- Sc3GaAl (Cmcm, No. 63): r2SCAN nearest neighbours (Sc–Al) 2.90 Å, nearest neighbours (Sc–Ga) 2.90 Å
- ZrNi2Si3 (I4/mmm): r2SCAN nearest neighbours (Ni–Si) 2.21 Å, nearest neighbours (Zr–Si) 2.88 Å
- delta′-LiAl3: r2SCAN nearest neighbours (Li–Al) 2.83 Å
- LiNbTe3O12 (P2, No. 3): r2SCAN nearest neighbours (Te–O) 1.89 Å, nearest neighbours (Nb–O) 1.96 Å, nearest neighbours (Li–O) 1.98 Å
- SrB2Se4 (P21/c, No. 14): r2SCAN nearest neighbours (B–Se) 2.02 Å, nearest neighbours (Sr–Se) 3.11 Å
- ScRh6Ge4 (P-6m2, No. 187): r2SCAN nearest neighbours (Rh–Ge) 2.42 Å, nearest neighbours (Sc–Ge) 3.05 Å
- NiGa2Se4 (P-3m1, No. 164): r2SCAN+rVV10 nearest neighbours (Ga–Se) 2.34 Å, nearest neighbours (Ni–Se) 2.51 Å
- La3CmO7 (Cmcm, No. 63): r2SCAN nearest neighbours (Cm–O) 2.11 Å, nearest neighbours (La–O) 2.36 Å
- Ga2CrVO6 (R3): r2SCAN+U nearest neighbours (Ga–O) 1.91 Å, nearest neighbours (Cr–O) 1.99 Å, nearest neighbours (V–O) 1.99 Å
- RbTlHg2F8 (P2/m, No. 10): r2SCAN nearest neighbours (Hg–F) 2.03 Å, nearest neighbours (Tl–F) 2.11 Å, nearest neighbours (Rb–F) 2.71 Å
- K4Ac3PuS8 (R-3m, No. 166): r2SCAN+rVV10 nearest neighbours (Pu–S) 2.87 Å, nearest neighbours (Ac–S) 2.98 Å, nearest neighbours (K–S) 3.23 Å
- C6H20Br2N2O2 (P-1, No. 2): r2SCAN+rVV10 nearest neighbours (H–O) 0.98 Å, nearest neighbours (H–N) 1.06 Å, nearest neighbours (C–H) 1.09 Å, nearest neighbours (H–Br) 2.27 Å